Computed values

r2SCAN run on W2CrTeO12 (space group P1), neutral W vacancy (5-fold site), 32-atom cell, from the pure elements finished: E_f = 17.65 eV
r2SCAN+rVV10 run on ZrSeTe (space group Cm, monoclinic) finished: computed band gap = 0.00 eV